GFN1-xTB (tight binding) gives MoNb3S8 (space group Pmm2) (ε_[001] = +1%, uniaxial) (remark: doubtful: it relaxed to a cell whose proportions differ from the given one's by over 8%) an average DOS within approximately ±0.4 eV of the Fermi level of 0.715 states/eV per atom, a strain energy Es of 0.537 meV atom⁻¹ and a tension-positive uniaxial stress of 0.953 GPa.